Simulation summary

| Compound | Symmetry | Case | experiment | Theory | Result |
|---|---|---|---|---|---|
| LaBiAl2O6 | P-3m1 | - | - | HSE | calculated energy band gap 3.3 eV |
| La2CoIn8 | P4/mmm | - | - | r²SCAN | electronic DOS in a window of about ±0.4 eV centered on the Fermi energy 0.447 states/eV per atom; modulus of rigidity (Hill average) 36.13 GPa; Young's modulus E in the Hill approximation 91.01 GPa; single-crystal elastic constant C11 113.2 GPa; single-crystal elastic constant C12 38.19 GPa; single-crystal elastic constant C13 38.26 GPa |
| K2LaRuO6 | Fm-3m | - | - | BEEF-vdW | E_f -1.8 eV per atom |
| Sb2O3 | P6_3mc | under 12 GPa pressure | Sb2O3 (phase not stated) at ambient pressure: refractive index = 2.19 (at 589 nm) | r²SCAN | photon energy at which the absorption coefficient reaches 10 μm⁻¹ 2.589 eV; reflectance R at λ = 589 nm 27.62 %; n at 589 nm 3.180; k (589 nm) 0.319; n at 193 nm 2.354; k (193 nm) 1.910 |